Simulation summary

- Zn2YSnN [P4/mmm]: LDA computed band gap 0.00 eV
- LiNbO3-type zinc metastannate [#161], +1.5% strain applied along the [0001] axis: r2SCAN computed band gap 1.93 eV [experimental value: unstrained ZnSnO3 (R3c): band gap = 3.4 eV]